{"formula": "As substituting for Si at the Σ5 (210)[001] symmetric tilt grain boundary in fluorite NiSi2", "case": "substituting on the most open Si site, one solute atom per 1.30 nm²", "xc": "r²SCAN", "remark": "not checked against measurements", "E_seg relative to a substitutional site in bulk NiSi2 (negative if bound) [eV]": -0.70}